First-principles data

At the vdW-DF3-opt2 level, hexagonal CuGeLa3Se7 in P63 shows a calculated E_gap of 1.1 eV. Experiment gives it a band gap of 2.0 eV (hexagonal, approximate value).

At the vdW-DF3-opt2 level, orthorhombic FeKO2 in Pbca (remark: in its own antiferromagnetic order) shows a total magnetic moment per atom of 0.0 Bohr magnetons per atom.

According to vdW-DF2, pyrite-type OsSe2 has a lattice parameter a of 6.229 angstrom. Experiment gives OsSe2 (Pa-3) a = 5.94 Å (C2 (pyrite type), diffraction).

According to HSE06+D3, 1T-Se2V in P-3m1 (remark: without LO-TO splitting) has a highest-frequency Γ mode without LO–TO splitting of 326 cm⁻¹.

At the HSE06 level, Zn2In2S5 in R3m shows a calculated Eg (direct) of 0.80 eV. When it is measured, the band gap is 2.62 eV (IIIa, 300 K, direct, E perpendicular to c, reflection).

At the B3LYP level, CuInTe2 in I-42d shows a Debye characteristic temperature of 201 K. Experiment gives it a Debye temperature of 195 K (chalcopyrite).

At the PBEsol level, V4O7 in P-1 shows a V spin moment of 1.21 μB.

At the AM05 level, GdMnO3 in Pnma shows a Gd spin moment of 6.75 μB and a Mn spin moment of 3.19 μB.